First-principles data

When MgGa2Te4 in I-4 is calculated with derived from HSE06, and from the study of doping limits (r2SCAN, against HSE06's band edges), the energy difference between the n-type and p-type doping limits is 0.90 eV.

When the (101) surface of LaGa6 in P4/nbm is calculated with DFT (r2SCAN), the γ_surf is 0.85 J m⁻².